Simulation summary

- amorphous Si3N4, Ni on Si's site, mean over sites: HSE06 (remark: this method failed its lab check in oxides; a learned potential made the glass) effective Hubbard U in charge state -2 2.22 eV
- a-HfSiO₄, chromium on the hafnium site (CrHf), mean over sites: HSE06 (remark: this method failed its lab check; a learned potential made the glass) effective Hubbard U in charge state 0 1.29 eV, effective Hubbard U in charge state -1 2.21 eV